compound & space group & system & method & remark & result \\
\hline
Σ5 (670)/(9-20)[001] asymmetric tilt grain boundary in fcc Ir & - & - & LAK + Landauer transport & the same calculation in r2SCAN missed its lab check & specific resistance 0.674 fΩ m²; mean electron reflection probability (incident from the (670) grain) 57.2 %; mean electron reflection probability (incident from the (9-20) grain) 57.6 %; Landauer conductance per area 0.8513 ×10¹⁵ S/m² \\
an isolated pair of neutral K and Rb atoms & - & lowest electronic state found, head-on collision, by centre-of-mass energy & scalar-relativistic ωB97M-V & not checked against measurements & distance of closest approach (at 1 eV) 2.511 Å; distance of closest approach (at 3 eV) 2.184 Å; distance of closest approach (at 10 eV) 1.813 Å; distance of closest approach (at 30 eV) 1.469 Å; distance of closest approach (at 100 eV) 1.101 Å; distance of closest approach (at 300 eV) 0.812 Å \\
aqueous cleavage of the Hf-O bond of Hf(OH)3-OAl(OH)2(H2O) (a cluster model of doped or mixed HfO2) by HF & - & 3 additional explicit water molecules, 1 M etchant, pathway in which the metal first binds the incoming group & ωB97M-V/C-PCM//B3LYP-D4 & this method missed its lab check; the change with temperature is unreliable; the metal has fewer neighbors than in many solids, so may react far more easily than its film; the metal may hold too few waters; ωB97M-V's barriers on metals are below measured ones; forms with a further bridge, which can be much lower, were left out & log10 of the Eyring rate per bond in s⁻¹ (80 °C, 1 mol/L of etchant) 3.6 \\
H-terminated Si$_{0.5}$Ge$_{0.5}$(100)-(2×1) (one H per dimer atom) & - & reaction Ge-H* + aniline → Ge-NHPh* + H2, at a gas pressure of 10 Pa, in a 1.22 nm² simulation cell & transition-state theory on HSE06-D3(BJ)//r2SCAN+rVV10 & r2SCAN+rVV10 missed its lab check on sticking probabilities; from a constrained structure, not a true saddle; one random arrangement of the alloy; with estimated vibrations & log10 of the net rate per site in s⁻¹, ignoring competing reactions (150 °C) -19.7; log10 of the net rate per site in s⁻¹, ignoring competing reactions (250 °C) -16.1; log10 of the net rate per site in s⁻¹, ignoring competing reactions (350 °C) -13.6; log10 of the net rate per site in s⁻¹, ignoring competing reactions (450 °C) -11.8 \\
gas-phase dissociation BCl(NMe3) → BCl + NMe3 & - & - & B2GP-PLYP-D3(BJ)//ωB97X-D3(BJ) & not checked against measurements & bond dissociation energy at 0 K 0.55 eV \\
ligand-exchange equilibrium [Zr(OH)$_{4}$(H$_{2}$O)$_{2}$] + C$_{2}$H$_{4}$O$_{3}$ ⇌ [Zr(C$_{2}$H$_{2}$O$_{3}$)(OH)$_{2}$(H$_{2}$O)$_{3}$] + H$_{2}$O in water & - & ligand, in any protonation state: glycolate & ωB97M-V/C-PCM//B3LYP-D4 with no outer waters & not checked against measurements, and ωB97M-V/SMD's mean absolute error on binding constants is 8.1 log units & log10 of the equilibrium constant at 25 °C 4.8 \\
ZnO & - & defect pair of F incorporated on the O sublattice and a Zn vacancy defect, charge +1, spin 1, about Cs symmetry, nucleus: Zn with 4 O at 1.94 to 2.01 Å, 2.01 Å from the atom with the most spin, mean of 2 alike, the higher in isotropic coupling's size of 2 such & hybrid DFT (HSE06) & the isotropic part lacks core polarization & isotropic ⁶⁷Zn hyperfine coupling a -9.55 MHz; axial ⁶⁷Zn hyperfine coupling b (A∥ = a + 2b) -0.93 MHz \\
InGaZnO$_{4}$ in the amorphous phase & - & O atom (bonded to 2 In, 1 Ga and 1 Zn at 2.00 to 2.29 Å), defect-free, melt-quenched sample 2 & HSE06 on r2SCAN geometries & such values missed their lab check; a learned potential made the glass & quadrupole coupling C_Q of ¹⁷O 2.34 MHz \\
Ti at the Σ3 symmetric tilt boundary with (112) boundary plane and [1-10] tilt axis in fcc Cu & - & A = 0.63 nm² per solute & DFT (r2SCAN) & only its sign was checked against measurements & Rice-Wang change in the work of separation per solute atom (negative if embrittling) (solute at its most stable site on either fracture surface) 0.10 eV; change in the work of separation per area (solute at its most stable site on either fracture surface) 0.03 J/m² \\
TS(SiH$_{2}$I$_{2}$ + Si$_{2}$H$_{6}$ → SiH$_{3}$SiHI$_{2}$ + SiH$_{4}$, gas-phase silylation) & - & on the singlet potential energy surface & ωB97X-D3(BJ) & - & Si-H distance (forming bond) 1.79 Å; Si-H Mayer bond order (forming bond) 0.32 \\
enol of 2,4-pentanedione on the clean platinum (111) surface & - & molecular adsorbate, areal density 0.94 nm⁻² & rev-vdW-DF2 & - & shortest bond from adsorbate C to surface Pt 2.15 Å \\
Al$_{6}$Re & Cmcm & Re vacancy defect & RPBE + transition-state theory with r2SCAN vibrations & the same calculation in r2SCAN missed its lab check on diffusion in compounds; a lower path may exist; may not be converged with the cell's size & log10 of the defect's own diffusion coefficient in cm²/s at 300 °C (along c) -35.8 \\
W (110), bare & - & H2 adsorbed on a full inhibitor layer of acetic acid (bound by AcOH → C2H3O2* + ½ H2; 7.4 per nm²), 1.48 nm² supercell & RPBE//r2SCAN+rVV10 & r2SCAN+rVV10 missed its lab check on layers' densities and losses & molecular adsorption energy (negative if bound) 0.02 eV \\
amorphous Ti$_{47}$N$_{33}$O$_{20}$ with one Ti atom replaced by Ag & - & average over sites & PBEsol on r2SCAN geometries & not checked against measurements; a learned potential made the glass & substitution energy (against bulk Ag and bulk Ti) 4.79 eV \\
substoichiometric antipolar Pbca HfO$_{2}$ missing 6.25% of its oxygen atoms, with the vacancies uncompensated & - & fully relaxed Hf$_{32}$O$_{60}$ supercell & DFT-LDA & not checked against measurements & theoretical band gap (counting any defect levels) 1.06 eV \\
the gas-phase reaction MoH2Cp2 + SiH3OSiOSiH3 → MoH(SiH(OSiH3)2)Cp2 & - & second reactant: a molecular model of a twofold Si, which is a silylene; surface modeled: silica & ωB97X-D3(BJ) & - & Hirshfeld charge on the Mo in the product 0.32 e; Hirshfeld charge on the Si at the reaction site in the product 0.29 e \\
amorphous Si$_{42}$C$_{10}$O$_{64}$ cell representing H-free SiOC with 9 at.% C & - & one NO molecule, in the limiting constriction of one cell, whose centre lies 2.82 Å from the nearest atom of the undistorted network, shortest contact 2.87 Å for N···O & PBE0-D3(BJ) on r2SCAN+rVV10 geometries & not checked against measurements; the glass is a bond-switching model; the search can miss sites where the gas takes an electron or reacts; what the saddle joins is unconfirmed; the top is approximate, as no saddle converged & barrier to permeation (highest point of the easiest path through the glass, relative to the free gas) -0.16 eV; barrier to diffusion (highest point of the easiest path through the glass, relative to the lowest site) 0.14 eV \\
gas-phase dissociation Ir(EtCp)(cod) → Ir(EtCp) + cod & - & cod: 1,5-cyclooctadiene & PBE0-D3(BJ)//ωB97X-D3(BJ) & not checked against measurements & bond dissociation energy at 0 K 5.34 eV \\
β-Si$_{3}$N$_{4}$(0001) with 6.0 OH/nm² and 6.0 NH/nm² & - & reaction O-H* + MoO2Br2 → O-MoO2Br* + HBr, 1.50 nm² supercell & rev-vdW-DF2//r2SCAN+rVV10 & not checked against measurements; the slab has a lower form & reaction energy (from the separated reactants to the adsorbed products) 0.01 eV; reaction energy (from the separated reactants to the separated products) 0.20 eV; desorption energy of the gaseous product 0.19 eV \\
bond-breaking step that turns adsorbed CNH$_{2}$ into adsorbed CNH plus hydrogen adatom on Al/Co-terminated CoAl(110) & - & - & optB88-vdW//rev-vdW-DF2 & not checked against measurements & reaction energy (each species adsorbed separately) 0.04 eV \\
the gas-phase ligand exchange InCp + AlCl3 → InCl + AlCpCl2 & - & - & collision-limit rate theory on PW6B95-D3(BJ)//ωB97X-D3(BJ) & not checked against measurements; no saddle was found, and the real rate may be far lower; one step's saddle wasn't found in DFT & log10 of an upper bound on the rate constant in cm³ molecule⁻¹ s⁻¹ (100 °C, high-pressure limit) -11.4; log10 of an upper bound on the rate constant in cm³ molecule⁻¹ s⁻¹ (200 °C, high-pressure limit) -10.8; log10 of an upper bound on the rate constant in cm³ molecule⁻¹ s⁻¹ (300 °C, high-pressure limit) -10.5; log10 of an upper bound on the rate constant in cm³ molecule⁻¹ s⁻¹ (400 °C, high-pressure limit) -10.3 \\
InAs (F-43m) with a substitutional beryllium concentration of 1.1×10²¹ cm⁻³ (6.25% of the indium sublattice) & - & ordered doping with neutral centers, lattice parameters constrained to undoped r2SCAN+rVV10 values, excluding spin-orbit coupling & DFT (r2SCAN) & the same calculation in HSE06 missed its lab check & rise of the absorption edge (undoped host with as many holes in rigid bands) 0.555 eV; optical effective mass (undoped host with as many holes in rigid bands) 0.499 m_e; unscreened plasma energy (undoped host with as many holes in rigid bands) 1.75 eV \\
MoSi$_{2}$ & - & surface step with line direction [1-10] on the (110) plane, C11b structure, unreconstructed, one layer high, from the vicinal (1 1 -1) surface with terraces 7.8 Å wide, third lowest-energy edge termination in PBEsol at midway chemical potentials, whose least coordinated atom is Mo with 5 neighbours, with 1 fewer Si atom per period than the crystal and its terraces would have & LDA on rescaled PBEsol geometries & the same calculation in r2SCAN+rVV10 missed its lab check & step formation energy per period (chemical potentials midway between the pure elements' limits) 1562 meV; step formation energy per length (chemical potentials midway between the pure elements' limits) 347.3 meV/Å; step formation energy per period (Mo-rich, at pure Mo's chemical potential) 1126 meV; step formation energy per period (Si-rich, at pure Si's chemical potential) 1998 meV \\
methylated amorphous SiO$_{2}$ with 2.8 Si-CH$_{3}$/nm² and 1.4 OH/nm² (model of SiOCH) & - & inhibitor layer of tris(dimethylamino)(methyl)silane (bound by SiMe(NMe2)3 + H* → SiC5H15N2* + C2H7N), 1.45 nm² supercell & optB88-vdW//r2SCAN+rVV10 & r2SCAN+rVV10 missed its lab check on layers' densities and losses; another form might fill its gaps; one patch of a glass that a learned potential made; the slab may have a lower form & reaction energy per added molecule (from 0 to 0.7 per nm²) -1.34 eV; reaction energy per added molecule (from 0.7 to 1.4 per nm²) 0.09 eV \\
gas-phase dissociative ionization e⁻ + SiF3(OSiMe3) → SiF2(OSiMe3) + F⁺ + 2 e⁻ & - & - & PBE0-D3(BJ)//ωB97X-D3(BJ) & not checked against measurements & thermochemical threshold energy at 0 K 24.22 eV \\
Pca2₁ HfO$_{2}$ with 6.25% Ce on the cation sites & - & coherently strained (111) film, +1% biaxial, disorder represented by one Hf$_{30}$Ce$_{2}$O$_{64}$ quasirandom cell, single ferroelectric domain, 1-axis long, 3-axis parallel to the fluorite-referenced polarization & r2SCAN+rVV10 & not checked against measurements & elastic constant C11 360 GPa; elastic constant C22 399 GPa; elastic constant C33 390 GPa; elastic constant C23 129 GPa; elastic constant C13 105 GPa; elastic constant C12 138 GPa \\
a Ga dangling bond (backed by three As) with Si in place of the Ga near the interface of Al2O3 on In0.5Ga0.5As(110) & - & 0.8 Å into the In0.5Ga0.5As from interface 2, the lower (110) face of In0.5Ga0.5As against Al2O3 & TASK & one site in one model; one charge is only metastable; the same calculation in HSE06 missed its lab check & transition level above valence band of In0.5Ga0.5As (+2/+1) -0.05 eV \\
gaseous HOBr⁺ & - & doublet, cation of: hypobromous acid & ωB97X-D3(BJ) & - & harmonic wavenumber (mode 1 of 3 in ascending order) 839 cm-1; harmonic wavenumber (mode 2 of 3 in ascending order) 1204 cm-1; harmonic wavenumber (mode 3 of 3 in ascending order) 3598 cm-1 \\
gaseous nBuOH & - & name: 1-butanol & ωB97M-V//ωB97X-D3(BJ) & - & O 2p share of the orbital emptied by vertical ionization 59 %; H 1s share of the orbital emptied by vertical ionization 21 %; C 2p share of the orbital emptied by vertical ionization 18 %; root-mean-square radius of the orbital emptied by vertical ionization 1.6 Å \\
gas-phase ion-pair formation e⁻ + AlMe3(py) → AlMe2(py)⁺ + CH3⁻ + e⁻ & - & py: pyridine & PBE0-D3(BJ)//ωB97X-D3(BJ) & not checked against measurements & thermochemical threshold energy at 0 K 8.03 eV \\
a Si dangling bond (backed by two Ge and one O) near the interface of HfO2/SiO2 on Si0.75Ge0.25(001) strained to Si & - & 0.4 Å into the Si0.75Ge0.25 from interface 4, the lower (001) face of Si0.75Ge0.25 against SiO2, total charge 0, reaction: Si-H + NH3 → Si-NH2 + H2 & HISS + transition-state theory with a kT/h prefactor & one path at one site in one model; the products have a lower arrangement; not checked against measurements & log10 of the zero-point-corrected reverse rate per second (at 125 °C) -5.7; log10 of the zero-point-corrected reverse rate per second (at 400 °C) 2.1 \\
vacuum-separated ZrO$_{2}$ (-111) slab containing 5 cation layers and constructed from the monoclinic structure (space group P21/c) & - & biaxially strained by -3%, no adsorbates & r2SCAN+rVV10 & not checked against measurements & in-plane stress along the cell's 6.56 Å edge (of the equally strained bulk crystal, positive if tensile) -13.12 GPa; in-plane stress perpendicular to the cell's 6.56 Å edge (of the equally strained bulk crystal, positive if tensile) -14.94 GPa; in-plane shear stress magnitude along the cell's 6.56 Å edge (of the equally strained bulk crystal) 1.81 GPa; surface stress along the cell's 6.56 Å edge (positive if tensile) 3.63 N/m; surface stress perpendicular to the cell's 6.56 Å edge (positive if tensile) 2.77 N/m; magnitude of the shear surface stress along the cell's 6.56 Å edge 0.07 N/m \\